DFT results

the study of doping limits (r2SCAN, against HSE06's band edges) predicts that α-Zn$_{2}$SiO$_{4}$ has an E$_{CBM}$ − E$_{pin}$ for n-type doping of -0.47 eV.
the study of doping limits (r2SCAN, against HSE06's band edges) gives Ba$_{2}$BiInS$_{5}$ (space group Cmc2$_{1}$, No. 36) an E$_{CBM}$ − E$_{pin}$ for n-type doping of 0.43 eV.
the study of doping limits (r2SCAN+rVV10, against HSE06's band edges) gives CuMgInTe$_{3}$ (space group Cm, No. 8) an E$_{CBM}$ − E$_{pin}$ for n-type doping of 0.512 eV and a lowest Fermi level attainable by p-type doping, referenced to the VBM of 0.24 eV.
the study of doping limits (r2SCAN, against HSE06's band edges) predicts that Cd$_{3}$BeTe$_{4}$ (space group I$\bar{4}$2m, No. 121) has an E$_{CBM}$ − E$_{pin}$ for n-type doping of 0.20 eV and a lowest Fermi level attainable by p-type doping, referenced to the VBM of -0.41 eV.
the study of doping limits (r2SCAN+rVV10, against HSE06's band edges) predicts that In$_{4}$GeSb$_{2}$Te (space group I$\bar{4}$2m, No. 121) has an E$_{CBM}$ − E$_{pin}$ for n-type doping of -0.19 eV and a lowest Fermi level attainable by p-type doping, referenced to the VBM of 0.27 eV.
the study of doping limits (r2SCAN+rVV10, against HSE06's band edges) predicts that BaSe2 (space group C2/c) has an E$_{CBM}$ − E$_{pin}$ for n-type doping of 0.15 eV and a lowest Fermi level attainable by p-type doping, referenced to the VBM of -0.35 eV.
the study of doping limits (r2SCAN+rVV10, against HSE06's band edges) predicts that BaCuSF (space group P4/nmm) has an E$_{CBM}$ − E$_{pin}$ for n-type doping of 1.82 eV, a lowest Fermi level attainable by p-type doping, referenced to the VBM of -0.76 eV and a larger of the doping-limit offsets E$_{C}$ − E$_{lim}$(n) and E$_{lim}$(p) − E$_{V}$ of 1.82 eV.
the study of doping limits (r2SCAN+rVV10, against HSE06's band edges) gives ordered Mg$_{0.25}$Zn$_{0.75}$S (space group P$\bar{4}$3m, No. 215) an E$_{CBM}$ − E$_{pin}$ for n-type doping of 0.20 eV, a lowest Fermi level attainable by p-type doping, referenced to the VBM of -0.09 eV and a lower of the n-type and p-type doping limits of -0.09 eV.